First-principles data

| Compound | Space group | Case | Functional | Result |
|---|---|---|---|---|
| MoWS2Se2 | P-6m2, #187 | - | PET-OMAD-S+D3(BJ) (machine-learned potential) | lowest optical phonon frequency at Γ (imaginary shown as negative) 33.50 cm-1 |
| GaInCu2O4 | P2/m, #10 | - | PBEsol | lowest optical phonon frequency at Γ (imaginary shown as negative) 49.03 cm-1 |
| HgMgS2 | R3m, #160 | - | PET-MAD-S 1.6 (machine-learned potential) | lowest optical phonon frequency at Γ (imaginary shown as negative) 47.47 cm-1 |
| GePb5C2 | R3m, #160 | - | PET-MAD-S 1.6 (machine-learned potential) | lowest optical phonon frequency at Γ (imaginary shown as negative) 12.31 cm-1 |
| wurtzite cadmium selenide | P6_3mc, #186 | - | Stillinger-Weber (force field) | lowest optical phonon frequency at Γ (imaginary shown as negative) 73.84 cm-1 |
| bismuth trisulfide (Bi2S3) | R-3m, #166 | - | MACE-MPA-0+D3(BJ) (machine-learned potential) | lowest optical phonon frequency at Γ (imaginary shown as negative) 45.91 cm-1 |
| NiV2 | Fm-3m, #225 | at 6 GPa | MEAM (force field) | lowest optical phonon frequency at Γ (imaginary shown as negative) 229.3 cm-1 |
| FeCo | P-6m2, #187 | -1.5% biaxial strain in the (0001) plane | MEAM (force field) | lowest optical phonon frequency at Γ (imaginary shown as negative) 145.4 cm-1 |
| Sc2YF9 | Cmmm, #65 | - | PBEsol | lowest optical phonon frequency at Γ (imaginary shown as negative) -62.11 cm-1; one-third of the trace of the high-frequency dielectric tensor 2.155; zero-frequency electronic refractive index (directional average) 1.468 |
| InLi3N2 | I4_1/amd, #141 | - | PET-OMat-S+D3(BJ) (machine-learned potential) | lowest optical phonon frequency at Γ (imaginary shown as negative) -236.6 cm-1 |
| AlGa2N3 | Imm2, #44 | +1% uniaxial strain along [010] | r2SCAN | lowest optical phonon frequency at Γ (imaginary shown as negative) 181.8 cm-1; one-third of the trace of the high-frequency dielectric tensor 5.023; zero-frequency electronic refractive index (directional average) 2.241 |
| Bi2CuAg5 | Pmm2, #25 | - | MACE-MPA-0 (machine-learned potential) | lowest optical phonon frequency at Γ (imaginary shown as negative) 31.55 cm-1 |